Relaxed structures from a DFT study of the ligand transfer O* + CCl4 → O-CCl3* + Cl*, which hands Cl to a top Ti atom (originally bonded to 5 O) on bare anatase TiO2(101)

They can include metastable forms and reference structures, such as a clean host or a free molecule. Learned potentials proposed many of the starting structures, and made any amorphous part.

A slab (CCl4O128Ti64), relaxed in r2SCAN+rVV10 with the first 48 atoms held:
197
Lattice="12.7285 0 0 -3.7716 12.1569 0 0 0 30" pbc="T T F"
O 11.499 0.903 6
O 6.255 2.423 6
O 1.01 3.942 6
O 8.494 5.462 6
O 3.249 6.982 6
O -1.995 8.501 6
O 5.488 10.021 6
O 0.244 11.54 6
O 8.688 0.63 6.66
O 3.443 2.15 6.66
O 10.927 3.67 6.66
O 5.682 5.189 6.66
O 0.438 6.709 6.66
O 7.922 8.229 6.66
O 2.677 9.748 6.66
O -2.568 11.268 6.66
Ti 2.732 0.33 6.878
Ti 10.216 1.849 6.878
Ti 4.971 3.369 6.878
Ti -0.273 4.889 6.878
Ti 7.211 6.408 6.878
Ti 1.966 7.928 6.878
Ti 9.45 9.448 6.878
Ti 4.205 10.967 6.878
Ti 12.449 0.203 7.408
O 1.151 1.494 7.402
Ti 7.205 1.722 7.408
O 8.635 3.014 7.402
Ti 1.96 3.242 7.408
O 3.39 4.533 7.402
Ti 9.444 4.762 7.408
O -1.854 6.053 7.402
Ti 4.199 6.281 7.408
O 5.63 7.573 7.402
Ti -1.045 7.801 7.408
O 0.385 9.092 7.402
Ti 6.439 9.32 7.408
O 7.869 10.612 7.402
Ti 1.194 10.84 7.408
O 2.624 12.132 7.402
O 10.98 1.286 8.378
O 5.735 2.806 8.378
O 0.491 4.326 8.378
O 7.974 5.845 8.378
O 2.73 7.365 8.378
O -2.515 8.884 8.378
O 4.969 10.404 8.378
O -0.276 11.924 8.378
O 7.549 1.469 9.449
O 2.304 2.989 9.449
O 9.789 4.509 9.449
O 4.542 6.029 9.448
O 6.783 9.068 9.449
O -3.707 12.107 9.449
O -0.7 7.547 9.452
O 1.539 10.586 9.452
Ti 11.386 0.987 10.323
Ti 6.141 2.505 10.322
Ti 0.897 4.027 10.323
Ti 8.382 5.547 10.322
Ti 3.135 7.067 10.321
Ti -2.106 8.584 10.323
Ti 5.375 10.105 10.322
Ti 0.133 11.622 10.322
O 4.7 1.223 10.38
O -0.546 2.745 10.38
O 6.939 4.263 10.38
O 1.694 5.784 10.381
O 9.179 7.303 10.38
O 3.933 8.823 10.381
O -1.31 10.341 10.382
O 6.172 11.862 10.38
O 2.375 0.593 10.929
O 9.858 2.113 10.931
O 4.613 3.632 10.927
O -0.63 5.152 10.934
O 6.853 6.672 10.927
O 1.609 8.191 10.932
O 9.093 9.711 10.929
O 3.848 11.23 10.934
Ti 8.43 0.821 10.988
Ti 3.185 2.339 10.986
Ti 10.669 3.86 10.988
Ti 5.426 5.378 10.984
Ti 0.18 6.898 10.993
Ti 7.665 8.419 10.986
Ti 2.42 9.938 10.993
Ti -2.825 11.458 10.987
O 12.242 0.357 11.845
O 6.996 1.874 11.845
O 1.753 3.396 11.845
O 9.238 4.917 11.845
O 3.99 6.436 11.845
O -1.252 7.953 11.847
O 6.231 9.474 11.845
O 0.988 10.993 11.847
O 5.766 5.128 12.945
O 8.774 0.568 12.956
O 3.527 2.087 12.954
O 11.012 3.606 12.956
O 0.528 6.648 12.963
O 8.007 8.167 12.953
O 2.762 9.68 12.963
O -2.483 11.206 12.954
Ti 12.584 0.104 13.813
Ti 7.34 1.62 13.813
Ti 2.094 3.144 13.811
Ti 9.583 4.664 13.813
Ti 4.33 6.186 13.804
Ti -0.906 7.701 13.815
Ti 6.573 9.223 13.811
Ti 1.332 10.738 13.814
O 5.912 0.329 13.872
O 0.666 1.852 13.87
O 8.153 3.369 13.864
O 2.904 4.893 13.871
O 10.393 6.41 13.872
O 5.143 7.931 13.871
O -0.099 9.449 13.871
O 7.384 10.97 13.87
O 11.071 1.219 14.426
O 5.825 2.738 14.413
O 0.58 4.258 14.419
O 8.067 5.779 14.413
O 2.825 7.295 14.445
O -2.424 8.818 14.419
O 5.06 10.338 14.419
O -0.185 11.857 14.419
Ti 4.382 1.456 14.476
Ti -0.861 2.977 14.481
Ti 6.628 4.492 14.461
Ti 1.379 6.014 14.494
Ti 8.863 7.537 14.476
Ti 3.62 9.055 14.495
Ti -1.627 10.575 14.476
Ti 5.857 12.095 14.48
O 2.975 2.494 15.348
O 5.219 5.531 15.336
O 7.455 8.574 15.349
O -3.035 11.612 15.349
O 8.22 0.975 15.352
O 10.459 4.015 15.352
O -0.03 7.057 15.356
O 2.206 10.092 15.356
O 4.788 1.159 16.423
O -0.453 2.682 16.426
O 7.028 4.198 16.403
O 1.76 5.693 16.439
O 9.267 7.239 16.423
O 4.039 8.786 16.439
O -1.222 10.276 16.421
O 6.259 11.792 16.426
Ti 5.546 5.291 17.349
Ti 8.562 0.727 17.396
O 1.885 0.952 17.389
Ti 3.314 2.247 17.389
O 9.371 2.472 17.392
Ti 10.798 3.762 17.396
O 4.12 3.992 17.386
O -1.125 5.512 17.4
Ti 0.308 6.8 17.395
O 6.364 7.036 17.385
Ti 7.791 8.323 17.389
O 1.121 8.55 17.402
Ti 2.552 9.846 17.394
O 8.605 10.071 17.389
Ti -2.694 11.361 17.391
O 3.357 11.596 17.4
Ti 5.549 0.601 17.923
Ti 0.306 2.115 17.926
Ti 7.781 3.643 17.911
Ti 2.542 5.154 17.95
Ti 10.025 6.677 17.923
Ti -0.459 9.715 17.919
Ti 7.025 11.235 17.926
Ti 4.785 8.2 17.951
O 7.079 1.82 18.145
O 9.315 4.854 18.145
O 4.05 6.392 18.052
O -1.174 7.895 18.148
O 1.066 10.937 18.148
O 12.327 0.294 18.151
O 1.838 3.324 18.165
O 6.325 9.414 18.165
O 9.513 0.027 18.804
O 4.268 1.555 18.803
O 11.748 3.061 18.803
O 6.496 4.591 18.772
O 1.249 6.109 18.81
O 8.734 7.617 18.803
O 3.491 9.152 18.81
O -1.744 10.661 18.8
Cl 3.847 4.72 20.735
Cl 5.593 7.09 20.73
Cl 2.787 7.329 21.437
C 4.193 6.295 21.522
Cl 4.635 5.973 23.201

A slab (CCl4O128Ti64), relaxed in r2SCAN+rVV10 with the first 48 atoms held:
197
Lattice="12.7285 0 0 -3.7716 12.1569 0 0 0 30" pbc="T T F"
O 11.499 0.903 6
O 6.255 2.423 6
O 1.01 3.942 6
O 8.494 5.462 6
O 3.249 6.982 6
O -1.995 8.501 6
O 5.488 10.021 6
O 0.244 11.54 6
O 8.688 0.63 6.66
O 3.443 2.15 6.66
O 10.927 3.67 6.66
O 5.682 5.189 6.66
O 0.438 6.709 6.66
O 7.922 8.229 6.66
O 2.677 9.748 6.66
O -2.568 11.268 6.66
Ti 2.732 0.33 6.878
Ti 10.216 1.849 6.878
Ti 4.971 3.369 6.878
Ti -0.273 4.889 6.878
Ti 7.211 6.408 6.878
Ti 1.966 7.928 6.878
Ti 9.45 9.448 6.878
Ti 4.205 10.967 6.878
Ti 12.449 0.203 7.408
O 1.151 1.494 7.402
Ti 7.205 1.722 7.408
O 8.635 3.014 7.402
Ti 1.96 3.242 7.408
O 3.39 4.533 7.402
Ti 9.444 4.762 7.408
O -1.854 6.053 7.402
Ti 4.199 6.281 7.408
O 5.63 7.573 7.402
Ti -1.045 7.801 7.408
O 0.385 9.092 7.402
Ti 6.439 9.32 7.408
O 7.869 10.612 7.402
Ti 1.194 10.84 7.408
O 2.624 12.132 7.402
O 10.98 1.286 8.378
O 5.735 2.806 8.378
O 0.491 4.326 8.378
O 7.974 5.845 8.378
O 2.73 7.365 8.378
O -2.515 8.884 8.378
O 4.969 10.404 8.378
O -0.276 11.924 8.378
O 7.549 1.469 9.45
O 2.304 2.989 9.449
O 9.788 4.509 9.449
O 4.543 6.029 9.45
O -0.701 7.548 9.45
O -3.706 12.107 9.45
O 6.783 9.068 9.45
O 1.539 10.587 9.451
Ti 11.386 0.987 10.323
Ti 6.141 2.506 10.323
Ti 0.897 4.026 10.322
Ti 8.381 5.547 10.323
Ti 3.135 7.065 10.322
Ti -2.109 8.585 10.323
Ti 5.375 10.105 10.323
Ti 0.132 11.623 10.322
O 4.7 1.224 10.381
O -0.545 2.744 10.38
O 6.939 4.264 10.381
O 1.694 5.783 10.38
O 9.178 7.304 10.381
O 3.933 8.822 10.381
O -1.31 10.342 10.381
O 6.173 11.862 10.38
O 2.375 0.593 10.929
O 9.858 2.112 10.93
O 4.613 3.632 10.929
O -0.631 5.152 10.931
O 6.853 6.672 10.93
O 1.608 8.191 10.931
O 9.092 9.711 10.93
O 3.848 11.23 10.931
Ti 8.43 0.821 10.987
Ti 3.185 2.34 10.987
Ti 10.669 3.86 10.987
Ti 5.424 5.379 10.986
Ti 0.179 6.9 10.988
Ti 7.663 8.42 10.988
Ti 2.421 9.937 10.991
Ti -2.825 11.459 10.987
O 12.242 0.356 11.846
O 6.998 1.875 11.845
O 1.753 3.396 11.845
O 9.238 4.916 11.844
O 3.99 6.435 11.846
O -1.252 7.955 11.846
O 6.231 9.474 11.846
O 0.989 10.993 11.847
O 8.774 0.565 12.955
O 3.528 2.087 12.954
O 11.012 3.606 12.955
O 5.765 5.126 12.951
O 0.525 6.647 12.956
O 8.007 8.169 12.956
O 2.765 9.681 12.96
O -2.482 11.205 12.955
Ti 12.585 0.103 13.813
Ti 7.341 1.621 13.812
Ti 2.095 3.142 13.812
Ti 9.582 4.663 13.812
Ti 4.333 6.183 13.81
Ti -0.908 7.703 13.813
Ti 6.574 9.221 13.815
Ti 1.333 10.739 13.81
O 5.913 0.33 13.873
O 0.667 1.851 13.87
O 8.153 3.37 13.866
O 2.906 4.891 13.87
O 10.392 6.41 13.87
O 5.145 7.929 13.87
O -0.097 9.449 13.871
O 7.385 10.968 13.871
O 11.072 1.219 14.422
O 5.827 2.738 14.417
O 0.581 4.258 14.418
O 8.066 5.779 14.411
O 2.823 7.296 14.431
O -2.423 8.818 14.42
O 5.061 10.336 14.427
O -0.183 11.856 14.421
Ti 4.383 1.457 14.477
Ti -0.861 2.977 14.479
Ti 6.627 4.494 14.469
Ti 1.378 6.015 14.48
Ti 8.864 7.535 14.476
Ti 3.622 9.052 14.491
Ti -1.625 10.576 14.477
Ti 5.858 12.094 14.479
O 2.975 2.493 15.35
O 5.219 5.534 15.346
O -3.034 11.612 15.35
O 8.223 0.977 15.35
O 10.461 4.015 15.351
O -0.029 7.055 15.351
O 7.453 8.57 15.353
O 2.213 10.091 15.352
O 4.79 1.162 16.423
O -0.453 2.679 16.425
O 7.035 4.202 16.409
O 1.773 5.706 16.424
O 9.263 7.232 16.419
O 4.034 8.755 16.44
O -1.222 10.275 16.422
O 6.264 11.796 16.425
Ti 8.564 0.726 17.392
O 1.888 0.95 17.393
Ti 3.317 2.243 17.394
O 9.375 2.472 17.391
Ti 10.804 3.762 17.395
O 4.125 3.987 17.39
Ti 5.552 5.285 17.374
O -1.115 5.51 17.396
Ti 0.315 6.804 17.394
O 6.364 7.033 17.411
Ti 7.792 8.322 17.395
O 1.122 8.551 17.392
Ti 2.548 9.85 17.382
O 8.604 10.07 17.391
Ti -2.695 11.359 17.393
O 3.359 11.597 17.386
Ti 5.554 0.601 17.921
Ti 0.308 2.114 17.924
Ti 7.791 3.638 17.912
Ti 2.544 5.152 17.924
Ti 10.034 6.674 17.915
Ti -0.459 9.715 17.92
Ti 7.024 11.234 17.926
Ti 4.781 8.196 17.96
O 12.327 0.293 18.15
O 7.084 1.818 18.143
O 9.321 4.854 18.149
O 4.065 6.371 18.11
O -1.167 7.892 18.143
O 1.068 10.937 18.139
O 1.838 3.329 18.155
O 6.318 9.415 18.153
O 9.51 0.024 18.801
O 4.27 1.547 18.803
O 11.752 3.061 18.803
O 6.5 4.575 18.78
O 1.267 6.107 18.803
O 8.759 7.627 18.799
O 3.485 9.174 18.802
O -1.744 10.658 18.8
Cl 4.664 7.818 20.995
Cl 7.199 6.479 21.311
Cl 4.731 4.959 21.481
C 5.526 6.499 21.849
Cl 5.44 6.807 23.588

A slab (CCl4O128Ti64), relaxed in r2SCAN+rVV10 with the first 48 atoms held:
197
Lattice="12.7285 0 0 -3.7716 12.1569 0 0 0 30" pbc="T T F"
O 11.499 0.903 6
O 6.255 2.423 6
O 1.01 3.942 6
O 8.494 5.462 6
O 3.249 6.982 6
O -1.995 8.501 6
O 5.488 10.021 6
O 0.244 11.54 6
O 8.688 0.63 6.66
O 3.443 2.15 6.66
O 10.927 3.67 6.66
O 5.682 5.189 6.66
O 0.438 6.709 6.66
O 7.922 8.229 6.66
O 2.677 9.748 6.66
O -2.568 11.268 6.66
Ti 2.732 0.33 6.878
Ti 10.216 1.849 6.878
Ti 4.971 3.369 6.878
Ti -0.273 4.889 6.878
Ti 7.211 6.408 6.878
Ti 1.966 7.928 6.878
Ti 9.45 9.448 6.878
Ti 4.205 10.967 6.878
Ti 12.449 0.203 7.408
O 1.151 1.494 7.402
Ti 7.205 1.722 7.408
O 8.635 3.014 7.402
Ti 1.96 3.242 7.408
O 3.39 4.533 7.402
Ti 9.444 4.762 7.408
O -1.854 6.053 7.402
Ti 4.199 6.281 7.408
O 5.63 7.573 7.402
Ti -1.045 7.801 7.408
O 0.385 9.092 7.402
Ti 6.439 9.32 7.408
O 7.869 10.612 7.402
Ti 1.194 10.84 7.408
O 2.624 12.132 7.402
O 10.98 1.286 8.378
O 5.735 2.806 8.378
O 0.491 4.326 8.378
O 7.974 5.845 8.378
O 2.73 7.365 8.378
O -2.515 8.884 8.378
O 4.969 10.404 8.378
O -0.276 11.924 8.378
O 7.548 1.469 9.449
O 9.786 4.51 9.447
O -0.701 7.55 9.449
O 2.304 2.987 9.453
O 4.536 6.026 9.453
O 6.782 9.074 9.453
O 1.543 10.584 9.459
O -3.704 12.107 9.453
Ti 11.39 0.985 10.319
Ti 6.137 2.508 10.321
Ti 0.9 4.022 10.319
Ti 8.377 5.548 10.319
Ti 3.13 7.063 10.323
Ti -2.11 8.587 10.321
Ti 5.376 10.111 10.323
Ti 0.128 11.626 10.304
O 4.699 1.22 10.384
O -0.549 2.747 10.377
O 6.932 4.267 10.38
O 1.692 5.784 10.38
O 9.172 7.309 10.38
O 3.928 8.826 10.373
O -1.307 10.344 10.384
O 6.171 11.864 10.38
O 2.378 0.591 10.931
O 9.856 2.113 10.933
O 4.611 3.631 10.935
O -0.632 5.154 10.933
O 6.848 6.675 10.922
O 1.608 8.193 10.938
O 9.092 9.713 10.935
O 3.846 11.229 10.938
Ti 8.431 0.827 10.991
Ti 3.185 2.338 11.009
Ti 10.668 3.862 10.989
Ti 5.424 5.381 10.993
Ti 0.176 6.897 10.992
Ti 7.662 8.419 10.992
Ti 2.437 9.926 11.002
Ti -2.824 11.457 11.008
O 12.239 0.36 11.843
O 6.992 1.877 11.84
O 1.748 3.396 11.843
O 9.23 4.921 11.838
O -1.255 7.959 11.841
O 0.991 10.99 11.848
O 3.988 6.457 11.852
O 6.209 9.471 11.851
O 5.754 5.145 12.948
O 7.984 8.173 12.948
O 8.751 0.557 12.958
O 3.516 2.087 12.97
O 10.999 3.617 12.95
O 0.527 6.67 12.958
O 2.778 9.674 13.007
O -2.486 11.217 12.969
Ti 1.294 10.767 13.743
Ti 12.581 0.113 13.809
Ti 7.32 1.628 13.809
Ti 2.085 3.143 13.809
Ti 9.568 4.671 13.805
Ti 4.307 6.191 13.813
Ti -0.92 7.719 13.809
Ti 6.558 9.245 13.813
O 5.889 0.338 13.874
O 0.65 1.864 13.865
O 8.135 3.378 13.853
O 2.882 4.913 13.858
O 10.378 6.422 13.854
O 5.119 7.949 13.923
O -0.112 9.469 13.874
O 7.357 10.985 13.859
O 11.053 1.236 14.404
O 5.809 2.749 14.405
O 0.56 4.27 14.403
O 8.052 5.788 14.406
O -2.438 8.83 14.405
Ti 4.372 1.468 14.534
Ti -0.876 2.988 14.482
Ti 6.619 4.499 14.462
Ti 1.354 6.018 14.491
O 2.82 7.305 14.51
Ti 8.858 7.539 14.462
O 5.053 10.336 14.51
Ti -1.64 10.583 14.534
O -0.194 11.863 14.455
Ti 5.847 12.117 14.491
Ti 3.626 9.049 14.57
O 8.193 0.997 15.344
O 2.942 2.512 15.348
O 10.437 4.03 15.34
O 5.191 5.524 15.331
O -0.059 7.072 15.344
O 7.456 8.599 15.331
O 2.164 10.126 15.348
O -3.061 11.639 15.349
O -0.486 2.7 16.425
O 7.002 4.216 16.404
O 1.697 5.689 16.423
O 9.242 7.257 16.404
O 6.264 11.886 16.423
O 4.784 1.237 16.463
O -1.298 10.259 16.462
O 3.897 8.849 16.715
Ti 2.42 9.939 17.189
Ti 5.468 5.239 17.343
O 6.295 7.082 17.336
Ti 7.811 8.418 17.343
Ti 8.519 0.76 17.392
O 1.856 0.975 17.372
Ti 3.287 2.235 17.399
O 9.335 2.51 17.376
Ti 10.767 3.788 17.389
O 4.08 3.989 17.366
O -1.166 5.534 17.377
Ti 0.264 6.833 17.391
O 1.067 8.578 17.371
O 8.593 10.114 17.365
Ti -2.695 11.392 17.398
O 3.318 11.632 17.371
Ti 0.27 2.143 17.935
Ti 7.756 3.675 17.922
Ti 2.478 5.159 17.924
Ti 9.982 6.697 17.921
O 0.947 11.022 17.923
Ti 7.001 11.297 17.924
Ti 5.527 0.629 18.023
O 3.998 6.363 18.037
O 6.301 9.49 18.036
Ti -0.498 9.728 18.022
Ti 4.97 8.058 18.124
O 12.306 0.329 18.166
O 7.061 1.862 18.155
O 1.798 3.343 18.167
O 9.28 4.883 18.156
O -1.22 7.898 18.155
O 9.465 0.049 18.797
O 4.201 1.589 18.831
O 11.71 3.093 18.8
O 6.438 4.61 18.764
O 1.223 6.139 18.797
O 8.699 7.678 18.764
O -1.806 10.711 18.83
O 2.999 9.509 19.203
Cl 5.425 7.724 20.292
C 2.466 9.902 20.264
Cl 0.593 9.398 20.415
Cl 2.395 11.843 20.415
Cl 3.135 9.41 21.806

A slab (CCl4O128Ti64), relaxed in r2SCAN+rVV10 with the first 48 atoms held:
197
Lattice="12.7285 0 0 -3.7716 12.1569 0 0 0 30" pbc="T T F"
O 11.499 0.903 6
O 6.255 2.423 6
O 1.01 3.942 6
O 8.494 5.462 6
O 3.249 6.982 6
O -1.995 8.501 6
O 5.488 10.021 6
O 0.244 11.54 6
O 8.688 0.63 6.66
O 3.443 2.15 6.66
O 10.927 3.67 6.66
O 5.682 5.189 6.66
O 0.438 6.709 6.66
O 7.922 8.229 6.66
O 2.677 9.748 6.66
O -2.568 11.268 6.66
Ti 2.732 0.33 6.878
Ti 10.216 1.849 6.878
Ti 4.971 3.369 6.878
Ti -0.273 4.889 6.878
Ti 7.211 6.408 6.878
Ti 1.966 7.928 6.878
Ti 9.45 9.448 6.878
Ti 4.205 10.967 6.878
Ti 12.449 0.203 7.408
O 1.151 1.494 7.402
Ti 7.205 1.722 7.408
O 8.635 3.014 7.402
Ti 1.96 3.242 7.408
O 3.39 4.533 7.402
Ti 9.444 4.762 7.408
O -1.854 6.053 7.402
Ti 4.199 6.281 7.408
O 5.63 7.573 7.402
Ti -1.045 7.801 7.408
O 0.385 9.092 7.402
Ti 6.439 9.32 7.408
O 7.869 10.612 7.402
Ti 1.194 10.84 7.408
O 2.624 12.132 7.402
O 10.98 1.286 8.378
O 5.735 2.806 8.378
O 0.491 4.326 8.378
O 7.974 5.845 8.378
O 2.73 7.365 8.378
O -2.515 8.884 8.378
O 4.969 10.404 8.378
O -0.276 11.924 8.378
O 2.304 2.991 9.448
O 9.788 4.508 9.449
O -3.707 12.11 9.448
O 7.551 1.466 9.455
O 4.54 6.029 9.451
O -0.7 7.549 9.45
O 6.778 9.069 9.45
O 1.543 10.585 9.467
Ti 11.39 0.991 10.321
Ti 6.13 2.509 10.304
Ti 0.899 4.029 10.321
Ti 8.377 5.549 10.321
Ti 3.134 7.069 10.319
Ti -2.106 8.589 10.32
Ti 5.367 10.1 10.32
Ti 0.16 11.602 10.315
O 4.704 1.222 10.382
O -0.548 2.747 10.378
O 6.937 4.261 10.38
O 1.692 5.786 10.379
O 9.176 7.305 10.38
O 3.933 8.822 10.389
O -1.308 10.343 10.381
O 6.169 11.864 10.377
O 2.373 0.596 10.925
O 9.858 2.112 10.937
O 4.614 3.629 10.922
O -0.632 5.153 10.935
O 6.851 6.671 10.926
O 1.609 8.19 10.941
O 9.092 9.713 10.921
O 3.85 11.229 10.946
Ti 8.444 0.81 10.988
Ti 3.179 2.327 10.987
Ti 10.668 3.862 10.987
Ti 5.423 5.377 10.991
Ti 0.179 6.9 10.992
Ti 7.67 8.422 10.985
Ti -2.815 11.464 10.983
Ti 2.432 9.926 11.067
O 12.236 0.359 11.844
O 6.995 1.875 11.845
O 1.751 3.396 11.842
O 9.232 4.916 11.842
O 3.989 6.442 11.847
O -1.255 7.958 11.844
O 6.223 9.481 11.848
O 0.983 10.998 11.859
O 5.756 5.13 12.95
O 7.996 8.178 12.943
O -2.494 11.209 12.947
O 8.772 0.565 12.982
O 3.524 2.095 12.953
O 11.001 3.608 12.956
O 0.521 6.655 12.959
O 2.763 9.689 12.999
Ti 7.292 1.649 13.741
Ti 12.587 0.123 13.806
Ti 2.091 3.154 13.807
Ti 9.564 4.672 13.807
Ti 4.314 6.197 13.802
Ti -0.914 7.712 13.811
Ti 6.54 9.219 13.799
Ti 1.37 10.712 13.814
O 5.907 0.336 13.876
O 0.653 1.863 13.861
O 8.138 3.373 13.867
O 2.89 4.902 13.864
O 10.381 6.416 13.862
O 5.134 7.937 13.9
O -0.1 9.454 13.874
O 7.36 10.989 13.879
O 5.815 2.742 14.419
O 0.57 4.266 14.414
O 8.051 5.788 14.394
O -2.43 8.826 14.412
O -0.199 11.867 14.405
O 11.066 1.226 14.45
Ti 4.361 1.442 14.482
Ti -0.871 2.992 14.482
Ti 6.611 4.505 14.476
Ti 1.366 6.024 14.49
O 2.815 7.298 14.458
Ti 8.863 7.546 14.459
O 5.061 10.342 14.485
Ti -1.617 10.588 14.464
Ti 5.88 12.081 14.493
Ti 3.644 9.031 14.695
O 2.963 2.5 15.344
O 10.439 4.024 15.349
O 5.194 5.528 15.337
O 7.447 8.586 15.327
O -3.036 11.633 15.335
O 8.174 1.006 15.361
O -0.048 7.065 15.35
O 2.184 10.118 15.39
O 4.757 1.143 16.432
O -0.466 2.714 16.426
O 7.028 4.243 16.419
O 1.73 5.708 16.431
O 9.224 7.239 16.403
O -1.235 10.301 16.415
O 3.979 8.773 16.527
O 6.219 11.872 16.514
Ti 8.414 0.836 17.196
Ti 7.697 8.3 17.336
O 8.549 10.129 17.326
O 1.875 0.975 17.372
Ti 3.317 2.27 17.389
O 9.34 2.5 17.402
Ti 10.777 3.797 17.39
O 4.096 3.999 17.363
Ti 5.503 5.315 17.36
O -1.162 5.539 17.384
Ti 0.278 6.817 17.393
O 6.307 7.058 17.363
O 1.084 8.56 17.401
Ti 2.563 9.812 17.405
Ti -2.677 11.418 17.368
O 3.348 11.61 17.431
Ti 5.5 0.574 17.944
Ti 0.289 2.151 17.928
Ti 7.758 3.701 17.942
Ti 2.503 5.165 17.936
Ti 9.982 6.721 17.92
Ti -0.48 9.731 17.919
Ti 7.114 11.173 17.91
O 12.318 0.332 18.138
O 7.038 1.851 18.086
O 4.011 6.364 18.108
O -1.21 7.917 18.141
O 6.274 9.474 18.073
O 1.825 3.337 18.168
O 9.293 4.888 18.161
O 1.028 10.946 18.158
Ti 4.794 8.152 18.361
O 4.249 1.571 18.808
O 11.735 3.102 18.796
O 6.446 4.611 18.785
O 1.216 6.111 18.804
O 8.687 7.677 18.759
O -1.785 10.682 18.782
O 9.429 0.119 18.896
O 3.388 9.17 18.885
C 9.405 0.117 20.207
Cl 5.537 7.683 20.425
Cl 7.069 11.195 20.71
Cl 9.648 1.74 20.91
Cl 4.146 11.568 20.884
